{"compound": "second transition state in the aqueous oxidation of the Si-H bond of Si(OSiH3)(SiH3)2-H (a cluster model of silicon's native oxide) by peracetic acid with HF", "system": "3 further explicit waters, etchant at 1 mol/L, its parts already together, multistep oxidation; at this point: H-O forms, Si-H breaks, O-O breaks and 3 H transfers", "method": "ωB97M-V/SMD//B3LYP-D4", "Wiberg index of the scissile Si–H bond to the leaving group": 0.62, "IAO net charge q(Si) of the central atom [e]": 0.78, "IAO charge on the leaving H [e]": -0.19}
{"compound": "a-Si:H (10% H, H12Si108 cell)", "system": "reaction Si-H + HCl → Si-Cl + H2 of one molecule with one Si-H bond, at one 1.5 Å bond picked as typical, with the attacked Si bonded to H at 1.50, Si at 2.33, Si at 2.35 and Si at 2.48 Å, and the leaving H to 1 Si", "method": "transition-state theory on r2SCAN+rVV10", "remark": "not checked against measurements; a learned potential made the glass; no tunnelling or back reaction", "log10(A/s⁻¹) at 25 °C (ZPE term included in A)": 13.3, "log10 rate coefficient (s⁻¹, molecule already at the bond, 400 °C)": 11.1, "log10(A/s⁻¹) at 400 °C (ZPE term included in A)": 13.2, "log10 rate coefficient (s⁻¹, molecule already at the bond, 900 °C)": 12.0, "log10(A/s⁻¹) at 900 °C (ZPE term included in A)": 13.2}
{"compound": "(2×1)-reconstructed Ge(100) surface with one Ge–SH and one Ge–H per dimer, all Ge–SH on the same side of the row", "system": "surface S atom (bonded to Ge, and to Al of the adsorbate; 0.1 Å below the adsorbate-free surface's top heavy atom) beside the adsorbed product of the step S-H* + AlMe3 → S-AlMe2* + CH4, coverage 0.78 per nm²", "method": "PBEsol ΔSCF on r2SCAN+rVV10 geometries", "remark": "its lab check passed, but had no case like this; the product may have lower forms", "E_B(S 2p3/2) (adsorbate-free surface E_vac = 0, calibrated to one experimental line) [eV]": 166.06}
{"compound": "SiMe3(NHSiMe3) adsorbed on Si0.5Ge0.5(100), with OH on each dimer's Si and H on its Ge, on alternate sides of the row", "system": "coverage 0.82 per nm², intact", "method": "r2SCAN+rVV10", "remark": "one random arrangement of the alloy", "total Bader charge summed over the adsorbate atoms, net of nuclear charge [e]": 0.07, "adsorbate-induced shift of the vacuum level [eV]": -0.29}
{"compound": "the reaction Ir(CH2CHCH2)(CO)3* → Ir(CO)3* + CH2CHCH2* on Ir(111) precovered with 5.6 CO per nm²", "system": "1.61 nm² cell", "method": "harmonic transition-state theory on optB88-vdW//rev-vdW-DF2", "remark": "the same calculation in rev-vdW-DF2 missed its lab check on clean surfaces' barriers; a bond is so stretched that an adsorbate may be little more than its pieces; a ligand is bound by another atom than usual; an adsorbed state may be short-lived; the barrier may be far too high, as the path may not begin at the reactant's lowest pose; may be too fast, as any rise to the separated fragments isn't counted", "log10 k_f(200 °C) in s⁻¹": 1.1, "log10 k_f(300 °C) in s⁻¹": 3.2, "log10 k_f(400 °C) in s⁻¹": 4.7}
{"compound": "Dy2O3", "space_group": "Ia-3", "system": "interstitial Pd", "method": "G₀W₀@r2SCAN + r2SCAN relaxation energies", "remark": "a lower state may be missing; less sure for a partly filled d or f shell; the host's gap may be too narrow; not converged with the cell's size; not checked against measurements", "(+/0) charge transition level above the VBM [eV]": 2.95}
{"compound": "(100) HfF4 surface", "system": "ligand transfer F* + In(CH3)3 → CH3* + InF(CH3)2, which hands CH3 to a top Hf atom (originally bonded to 6 F), 1.52 nm² cell", "method": "RPBE//r2SCAN+rVV10", "remark": "r2SCAN+rVV10 missed its lab check on barriers; a more strongly bound state lies off this path", "overall barrier including desorption (largest rise from any state to a later one) [eV]": 1.05}
{"compound": "chlorinated m-HfO2(-111) with 2.3 on-top Cl and 6.9 bridge-site Cl per nm²", "system": "one impact of a neutral 50 eV Ar atom, incident along the normal, on a line that passes 0.48 Å from Cl 1.1 Å above the top and 1.72 Å from Hf 0.6 Å below the top, slab at 0 K, depths below the host's highest atom, negative above it", "method": "r2SCAN molecular dynamics", "remark": "one trajectory, not a mean", "potential energy gain after 0.8 fs [eV]": -0.03, "potential energy gain after 5 fs [eV]": 0.05, "potential energy gain after 9.2 fs [eV]": 1.06, "potential energy gain after 13.5 fs [eV]": 7.28, "potential energy gain after 18.6 fs [eV]": 22.08, "potential energy gain after 27.7 fs [eV]": 10.12}
{"compound": "Cu(111) (clean surface)", "system": "intact adsorbed benzene, coverage 1.14 per nm²", "method": "r2SCAN on r2SCAN+rVV10 geometries", "post-adsorption work function φ [eV]": 3.93}
{"compound": "(100) AgCl surface", "system": "reaction Ag(py)* + Cl* → Ag vacancy + AgCl(py)(g) (py = pyridine) at a top Ag atom (originally bonded to 4 Cl), 1.81 nm² cell", "method": "r2SCAN+rVV10", "remark": "not checked against measurements; the whole slab distorted, so it may not be the real surface", "etch product desorption energy [eV]": 2.41}
{"compound": "amorphous In-Ga-O with In:Ga = 2:1", "system": "O atom (bonded to 3 In and 1 Ga at 1.86 to 2.32 Å), defect-free, quenched sample 8", "method": "r2SCAN", "remark": "such values missed their lab check; a learned potential made the glass", "¹⁷O NMR quadrupolar coupling parameter C_Q [MHz]": -3.49, "EFG tensor asymmetry": 0.81}
{"compound": "Si(100)-p(2×2) + 10.2 S/nm², adsorbed on the bare buckled-dimer surface", "system": "removal of one surface atom as SiS(g), 1.18 nm² cell", "method": "RPBE//r2SCAN+rVV10", "remark": "not checked against measurements; a rebuilt layer, which a real surface needn't reach; an upper bound", "lowest removal energy found among the sites, with any ligands supplied by the surface [eV]": 2.59}
{"compound": "unmodified silver (111)", "system": "ordered monolayer of the carboxylic acid C13H23F3O2 (R-COOH → RCOO* + ½ H2, R = 12,12,12-trifluorododecyl), 4.63 molecules per nm², 1 per cell", "method": "rev-vdW-DF2", "remark": "not checked against measurements", "energy of reaction per attached molecule starting from the unfunctionalised substrate and the gas (negative if downhill) [eV]": -1.17, "ΔE_rxn per unit area (vs uncoated surface + gas, negative if exothermic) [eV/nm²]": -5.4, "work function of the bare surface [eV]": 4.77}
{"compound": "freestanding (11-20)-oriented film of wurtzite AlN (P63mc, 10 cation layers thick)", "system": "with 4 H2O taken up on each face per 27 Å² cell", "method": "one-shot HSE06 on r2SCAN+rVV10 orbitals and geometries", "remark": "not checked against measurements; some molecules are loosely bound and turn easily; sensitive to the arrangement of H; the k-mesh can miss a band edge", "electron affinity E_vac − E_C (bulk E_C, avg. of both faces) [eV]": 0.95}
{"compound": "SiC (polytype 3C, space group F-43m, dopant Ti, C-site dopant occupancy 3.12%, concentration 1.5×10²¹ cm⁻³)", "system": "periodic array of neutral dopants, at the undoped r2SCAN lattice, site symmetry 3m", "method": "r2SCAN", "remark": "not checked against measurements", "mean nearest-neighbour distance of titanium [Å]": 2.336, "shortest nearest-neighbour bond length at the titanium atom [Å]": 2.254, "longest Ti nearest-neighbor bond length [Å]": 2.736, "off-site displacement of the titanium atom [Å]": 1.12, "average bond length of the replaced host atom before doping [Å]": 1.887, "direction-averaged linear strain of the lattice at zero stress [%]": 0.652}
{"compound": "C", "space_group": "Fd-3m", "system": "interstitial F, charge -1, no free-carrier scattering, 1e20 defects/cm³", "method": "HSE06 (partly with r2SCAN force constants) + T-matrix and Boltzmann transport", "remark": "the same calculation in r2SCAN missed its lab check on dopants that give free carriers; may not be converged in the phonon mesh; from a small supercell, whose images affect the defect strongly; rough, as an atom is too loosely held to be harmonic", "relative lowering of the 300 K lattice thermal conductivity [%]": 61, "additional thermal resistivity at 300 K [m K/kW]": 0.61}
{"compound": "bond-breaking step SiI3CH3* → CH3* + SiI3* on C54-TiSi2(131) (a < b < c) terminated in Si/Ti", "method": "RPBE//rev-vdW-DF2", "remark": "it probably has a faster way to split; only an estimate, as no saddle converged", "transition-state energy relative to the gas-phase reactant [eV]": -0.26}
{"compound": "addition reaction MoOCl3 + Si2H6 → Mo(SiH3O)(SiH3)Cl3 in the gas phase", "method": "transition-state theory with Eckart tunneling on ωB97M-V//ωB97X-D3(BJ) (ωB97X-V for some structures)", "remark": "not checked against measurements; may be far slower at low pressure", "log10 of the per-collision reaction probability at 100 °C in the high-pressure limit": -16.3, "log10 of the per-collision reaction probability at 200 °C in the high-pressure limit": -14.2, "log10 of the per-collision reaction probability at 300 °C in the high-pressure limit": -12.8, "log10 of the per-collision reaction probability at 400 °C in the high-pressure limit": -11.7}
{"compound": "amorphous SiO2 with 4.1 OH per nm²", "system": "band of the Si-O stretch of OH bonded to Ru and Si (one mode per cell) at the reacting site before the step O-H* + O-Ru(EtCp)* → (O)2Ru* + EtCpH (earlier: Ru(EtCp)(dmpd) binds at O-H and loses dmpd as Hdmpd; dmpd = 2,4-dimethylpentadienyl), 1.5 nm² cell", "method": "r2SCAN+rVV10", "remark": "such values missed their lab check in r2SCAN+rVV10; one small patch, and a learned potential made the glass", "harmonic frequency ω [1/cm]": 868, "harmonic freq. (deuterated, H → D) [1/cm]": 862}
{"compound": "the aqueous cleavage of the W-O bond of WO2(OH)-OWO2OH (a cluster model of WO3) by HBr", "system": "3 further explicit waters, etchant at 1 mol/L, its parts already together, a path on which the metal first binds the new group", "method": "LC-ωPBE-D3(BJ)/SMD//B3LYP-D4", "remark": "this method missed its lab check; the metal has fewer neighbors than in many solids, so may react far more easily than its film; the metal may hold too few waters; ωB97M-V's barriers on metals are below measured ones; forms with a further bridge, which can be much lower, were left out", "free energy of activation ΔG_act (25 °C, max. rise from reactants or any prior minimum) [kJ mol⁻¹]": 57.4, "log10(k_Eyring/s⁻¹) per bond at 25 °C with 1 mol/L pre-associated etchant": 2.7}
{"compound": "orthorhombic ZrSi2", "space_group": "Cmcm", "system": "manganese impurity atoms dissolved, rich limits set by the pure elements or spontaneous vacancies, ignoring other compounds", "method": "r2SCAN", "remark": "this method missed its lab check", "equilibrium activation energy for diffusion by the Zr vacancy mechanism, relative to its most stable site (Zr-rich limit) [eV]": 9.63, "Q (V_Zr mechanism, equilibrium, Si-rich, from the most stable site) [eV]": 6.46}
{"compound": "Co substituting for Al at the Σ9 (221)[1-10] symmetric tilt grain boundary in CsCl-type RuAl", "system": "1.25 solute atoms per nm²", "method": "r2SCAN", "remark": "not checked against measurements", "ΔE_seg, most stable site, referenced to the like site in bulk RuAl (negative for binding) [eV]": -0.19}
{"compound": "monoclinic ZrO2", "space_group": "P21/c", "system": "Pb on Zr's site, charge -1, spin 1/2, about C1 symmetry, nucleus: O with 2 Zr at 1.99 to 2.10 Å and 1 Pb at 2.17 Å, 2.17 Å from the atom with the most spin", "method": "HSE06", "remark": "this charge is never the stable one", "l = 1 component of the spin population in the atom's PAW sphere [electrons]": 0.084}
{"compound": "MoO2Br2-then-Si3H8 thermal ALD of MoSi2 on Mo/Si-terminated tetragonal MoSi2 (110)", "system": "doses: 10 Pa for 2 s then 100 Pa for 10 s, with 5 s purges", "method": "a mean-field microkinetic model on RPBE//rev-vdW-DF2 (worse than guessing on published processes)", "remark": "this model missed its lab check; some by-products' volatility is assumed; no growth of MoSi2, with solid SiO2 favoured; that may be false, as this functional puts deposition too far uphill", "net Mo deposition per ALD cycle at 100 °C [atoms/nm²]": 0.00, "net Si deposition per ALD cycle at 100 °C [atoms/nm²]": 0.00, "net Mo deposition per ALD cycle at 300 °C [atoms/nm²]": 0.00, "net Si deposition per ALD cycle at 300 °C [atoms/nm²]": 0.00, "net Mo deposition per ALD cycle at 400 °C [atoms/nm²]": 0.020, "net Si deposition per ALD cycle at 400 °C [atoms/nm²]": 0.040}
{"compound": "gas-phase protolysis Nb(N(CH3)2)5 + CH3CH(CH3)OH → Nb(CH3CH(CH3)O)(N(CH3)2)4 + HN(CH3)2", "method": "PW6B95-D3(BJ)//ωB97X-D3(BJ)", "remark": "the same calculation in ωB97M-V missed its lab check on activation energies", "enthalpy barrier at 298 K with respect to the free reactants on the singlet potential energy surface [kJ mol⁻¹]": -16.8}
{"compound": "amorphous Ta36Si14N50 with one added K atom", "system": "relaxed from the largest voids, mean over sites", "method": "PBEsol on r2SCAN geometries", "remark": "not checked against measurements; a learned potential made the glass; the glass settled further at some sites; an estimate, as the glass settled further at some sites", "solution energy relative to bulk K [eV]": 0.99}
{"compound": "gaseous Co(OAc)3", "system": "name: tris(acetato)cobalt", "method": "ωB97M-V//ωB97X-D3(BJ)", "energy change on structural relaxation of the cation after vertical ionization [eV]": -0.21}
{"compound": "VN", "space_group": "P-6m2", "system": "Pd migration by the vacancy mechanism, on V's site, paired with a vacancy of V", "method": "r2SCAN", "remark": "this method missed its lab check; a structure wasn't relaxed in its final electronic state", "diffusion activation energy at constant vacancy concentration [eV]": 2.28}
{"compound": "tetragonal AlTiN2", "space_group": "I41/amd", "system": "P in an interstitial position (P_i), most stable site, P takes a site of N and pushes that atom out, P next to 3 Al and 3 Ti and 2 N, host N displaced off the lattice sites, P taken from PH3 with release of H2", "method": "r2SCAN", "remark": "not checked against measurements; the small cell strains the interstitial, raising its energy", "energy of solution ΔE_sol (ZPE not included) [eV]": 7.67, "zero-point-corrected energy of solution ΔE_sol [eV]": 7.51}
{"compound": "amorphous In-Ga-O with In:Ga = 3:1", "system": "mean spectrum of 8 random O atoms, defect-free, quenched sample 5, 1 eV broadening, energy scale calibrated to ZnO's measured peak", "method": "r2SCAN with a full core hole", "remark": "not checked against measurements; a learned potential made the glass", "O K-edge XANES peak height (absolute cross section, peak 1 of 2) [Mb]": 1.04, "O K-edge absorption cross section at the 2nd of 2 peaks [Mb]": 0.72}
{"compound": "α-Al2O3", "system": "Ir dopant on an Al site (Ir_Al), charge -1, spin 1/2, about C1 symmetry, nucleus: O with 3 Al at 1.78 to 1.93 Å and 1 Ir at 2.27 Å, 2.27 Å from the atom with the most spin", "method": "PBEsol on HSE06 geometries", "isotropic ¹⁷O hyperfine constant A_iso [MHz]": -114, "electron–nuclear dipolar coupling constant T for ¹⁷O (A∥ = A_iso + 2T) [MHz]": -20.9, "e²qQ/h for ¹⁷O [MHz]": 1.97, "∫(ρ↑ − ρ↓) dV over the atom's Voronoi cell [electrons]": 0.138}
{"compound": "atomic N overlayer on stepped Rh(211)", "system": "9.9 N atoms/nm²", "method": "rev-vdW-DF2", "remark": "this method missed its lab check on pure metals; metastable, as a structure with two adatoms bonded lies lower", "layer adsorption energy per N atom, referenced to NH3(g) minus 3/2 H2(g), exothermic negative [eV]": 0.85}